Calculated properties

amorphous InGaZnO4 with 6.9 OH per nm², surface Ga atom (bonded to 4 O; 4.7 Å below the adsorbate-free surface's top heavy atom) beside intact adsorbed TaCl5, coverage 0.86 per nm² | r2SCAN on r2SCAN+rVV10 geometries (remark: one small patch, and a learned potential made the glass; the surface is metastable, as it has a lower form; at best metastable, as a reacted form is lower; a bond of the surface opens) | Bader charge of Ga (ground state) 1.91 e | Bader charge of Ga (with the core hole, counting its charge) 2.29 e